Calculated properties

Formula & Case & Theory & Remark & Result \\
\hline
vacant O site near the interface of orthorhombic-phase Hf$_{0.5}$Zr$_{0.5}$O$_{2}$(100) on amorphous Al$_{2}$O$_{3}$ & o-Hf$_{0.5}$Zr$_{0.5}$O$_{2}$, 2.1 Å from interface 1, 2×Hf + 1×Zr coordination & r2SCAN meta-GGA & one site in one model; one charge is only metastable; the same calculation in HSE06 missed its lab check & (0/-1) charge transition level above the VBM of orthorhombic Hf$_{0.5}$Zr$_{0.5}$O$_{2}$ 4.66 eV; (0/-2) charge transition level above the VBM of orthorhombic Hf$_{0.5}$Zr$_{0.5}$O$_{2}$ 4.51 eV \\
interstitial O near the interface of orthorhombic Hf0.5Zr0.5O2(100) on amorphous SiO2 & 4.4 Å into the amorphous SiO2 from interface 1, bonded to 2 Si at charge 0, bonded to 2 Si at charge -2 & HSE06 hybrid DFT & one site in one model; the defect moves or rebonds away from this site; not converged with the cell's size; its depth differs with its charge; this method missed its lab check & (-1/-2) charge transition level above the VBM of orthorhombic Hf$_{0.5}$Zr$_{0.5}$O$_{2}$ 4.58 eV; (-1/-2) transition level below the conduction band minimum of orthorhombic Hf$_{0.5}$Zr$_{0.5}$O$_{2}$ 0.98 eV; trap energy E$_{T}$ − E$_{V}$ for the -1/-2 transition, with respect to the a-SiO$_{2}$ valence band 5.18 eV; E$_{C}$ − E$_{t}$ (-1/-2, a-SiO$_{2}$) 2.30 eV \\